compound	space group	system	functional	integrated spin magnetization in the atom's Voronoi volume [electrons]
3C-SiC	F-43m, no. 216	Zn dopant on a Si site (Zn_Si), 3C polytype, charge -1, spin 1/2, about C3v symmetry, nucleus: C with 3 Si at 1.86 Å and 1 Zn at 2.19 Å, with the most spin	r2SCAN on HSE06 geometries	0.472
monoclinic HfO2	P2_1/c, no. 14	defect pair of a W dopant on a Hf site and an Y dopant on a Hf site (W_Hf–Y_Hf), charge 0, spin 1/2, about C1 symmetry, nucleus: Y with 7 O at 2.16 to 2.35 Å, part of the defect, 3.31 Å from the atom with the most spin	DD-PBE0 on HSE06 geometries	0.001